Calculated properties

tetragonal FePb2 in P42/mnm, No. 136 / DFT (LDA) (remark: not the ground state) / net magnetization: 0.63 μB per atom
Co5Pt in Cmmm / PBEsol+SOC / net magnetization: 1.46 μB per atom